Calculated properties

* MnVP2 [Pmn21], (010) surface, 5.3 Å film: MACE-MPA-0 (machine-learned potential) surface formation energy 2.02 J m⁻²
* S2Sn [Fd-3m], (0 0 1) face, 10.5 Å thick film: HSE06@PBE calculated minimum direct energy gap 1.747 eV [lab value: bulk S2Sn (CdI2 type, P-3m1): smallest direct gap 2.88 eV (single crystal, forbidden direct transitions, optical absorption)]
* Co, (001) film, about 9 Å thick, with Cu for the outermost Co: RPBE workfunction 4.38 eV
* Al3AsP2 [P3m1]: DFT (r2SCAN) (remark: doubtful: it includes the strain energy of another functional's geometry) enthalpy of formation -0.70 eV atom⁻¹
* As3Ga6PSb2 [Cm], S at the As position (6-fold site), doped with 8.33% sulfur: DFT (PBEsol) mean density of states in a window of roughly ±0.4 eV centred on E_F 0.317 states/eV per atom
* Sb2Te3 [R-3m], atomically thin sheet, number of layers: 2: optB88-vdW ionization potential (IP) 4.98 eV
* ScGaN2 [Fd-3m]: DFT (PBEsol) enthalpy of formation -1.10 eV atom⁻¹
* LuScAl2O6 [P-3m1]: DFT (PBE) volume per atom 11.1 A^3/atom
* 4H-Ge [P63/mmc], (10-10) surface, 6.9 Å film, hydrogen-capped: DFT-LDA electron affinity χ 3.47 eV
* NSr2 [R-3m], (11-20) face, 9.5 Å thick film: DFT (PBEsol) workfunction 2.26 eV
* Ge4NbTi [F222], neutral Nb vacancy defect, 36-site supercell, all Δμ = 0 relative to the elemental phases: DFT (r2SCAN) formation enthalpy 2.72 eV
* CdSnSbBi [R3m]: DFT (PBEsol) lattice constant a 4.692 Å, unit-cell edge length c 22.43 Å